DFT results

Compound & Symmetry & Theory & Remark & top zone-centre optical mode [cm⁻¹] \\
\hline
rhombohedral Cu₂BaSi & R3m & MACE-MPA-0 (machine-learned potential) & without LO-TO splitting & 252 \\
orthorhombic Be₃Cd₂S₃Se₂ & Imm2 & PET-OMAD-S (machine-learned potential) & without LO-TO splitting & 572 \\
tetragonal SnAlNb₄ & I422 & DFT-HSE06 & without LO-TO splitting & 394 \\
tetragonal Zr₈C₄O & P4̄m2 & SevenNet-0 (machine-learned potential) & without LO-TO splitting & 575 \\
trigonal In₃Au₃Ni₃Pd & P3m1 & PET-OMat-S (machine-learned potential) & without LO-TO splitting & 216 \\
CsMg4SbAs2 & P4/mmm & DFT (LDA) & without LO-TO splitting & 298 \\
rhombohedral GaZr₂B & R3̄m & SevenNet-l3i5 (machine-learned potential) & without LO-TO splitting & 481 \\
orthorhombic Hg₃CdSTe₃ & Pmm2 & PET-OMAD-S (machine-learned potential) & without LO-TO splitting & 227 \\